{"formula": "B4 OZn", "case": "(10-10) biaxial strain, ε = +1.2%", "xc": "SCAN+rVV10", "electron effective mass [electron masses]": 0.18, "expt.": "unstrained OZn (wurtzite, P63mc): electron mass 0.27 m_e"}
{"formula": "Rh2O3(II)-type In2O3", "xc": "PBEsol", "electron effective mass [electron masses]": 0.14, "expt.": "In2O3 (Ia-3): electron mass 0.3 m_e (crystalline)"}